NiAl2O4 in I41/amd, Rh substituting for Al, 1 in 8 / GGA-PBEsol / density of electronic states g(E) within roughly 0.4 eV on either side of the Fermi level: 0.361 states/eV per atom / spin polarization near EF: -97.92 % / cell spin magnetic moment: 8 μ_B / largest local magnetic moment (spin contribution): 1.524 μ_B
Ru1 Ti3 in Cmcm, (010) facet, film thickness 4.4 Å / GGA-PBEsol / surface energy: 2.19 J m⁻²
Hf2MnIr in P4/mmm, (110) surface, 9.0 Å film / HSE06 / calculated band-gap energy: 0.00 eV
Al1 F6 Gd1 in Fm-3m / HSE06 / calculated band-gap energy: 9.40 eV
D022 VAl3 in I4/mmm / GGA-PBEsol / average volume per atom: 14.4 Å3/atom
Ru1 Zr5 in P4/mmm, neutral zirconium monovacancy (VZr) (site 2 of 3), 24-site supercell / HSEsol / density of electronic states g(E) within roughly 0.4 eV on either side of the Fermi level: 0.869 states/eV per atom
SrVO3 in P21/m / HSEsol (remark: doubtful) / calculated max. energy gap near EF: 2.390 eV
211 MAX phase Nb2AlC, germanium substituting for niobium (GeNb), 1-in-16 replacement / r²SCAN / substitution energy E_sub: 4.40 eV
Sn (elemental tin), (110) surface slab, ≈8 Å thick, Sn → Si substitution at the outermost Sn sites / HSE06 (remark: doubtful) / density of electronic states g(E) within roughly 0.2 eV on either side of the Fermi level: 0.391 states/eV per atom
Co5 Ir1 in P-62m, (10-10) facet, film thickness 3.8 Å / GGA-PBEsol / WF: 4.49 eV
MnFe2 in Fmmm, (001) surface, 6.0 Å film / LDA / WF: 4.95 eV
Cu1 Sb2 Yb1 in P4/nmm, (100) facet, film thickness 12.9 Å / GGA-PBEsol / density of electronic states g(E) within roughly 0.2 eV on either side of the Fermi level: 1.125 states/eV per atom
Sr6SeTe5 in C2/m, (010) surface, 6.9 Å film / MACE-MPA-0 (machine-learned potential) / surface energy: 0.61 J m⁻²
Co2 Fe1 Ni1 in P4mm, (110) facet, film thickness 7.0 Å / HISS (remark: doubtful: it includes the strain energy of another functional's geometry) / surface energy: 1.45 J m⁻²
H4 Li1 Na3 Se4 in P2 / r²SCAN / B0: 13 GPa
Ag1 W6 in R-3, (11-20) facet, film thickness 11.9 Å / vdW-DF-cx / WF: 4.33 eV